[r2SCAN+U] O3-NiO2: formation energy from the elements = -0.69 eV atom⁻¹
[r²SCAN] CaSc3O5 (space group Cmcm, #63), (012) slab: specific surface energy = 1.32 J/m2
[r2SCAN+rVV10] Sr2ScVO6 (space group Fm-3m, #225): formation energy from the elements = -3.32 eV atom⁻¹
[r²SCAN] HfZrCo2Sb2 (space group P-4m2, #115), (112) slab, spin polarization neglected: specific surface energy = 1.90 J/m2
[r²SCAN] ThH2S (space group Pmmn, #59): incompressibility = 77 GPa
[GGA-PBEsol] TaNi2B2 (space group I4/mmm, #139): calculated density = 11.18 g/cm3, decomposition energy (negative if stable) = 20 meV per atom, N(E_F) = 0.51 per eV per atom
[GGA-PBEsol] MgCu3H (space group Pm-3m): logarithmically averaged phonon energy ħω_log = 32.7 meV, λ_L (clean limit) = 35 nm, ξ_clean = 50 nm, superconducting gap anisotropy on the Fermi surface = 146 %, electron–phonon coupling constant times mean square phonon energy = 1483 meV²
[GGA-PBEsol] Zn3HfTi2N6 (space group P3m1): calculated density = 7.02 g/cm3, decomposition energy (negative if stable) = 56 meV per atom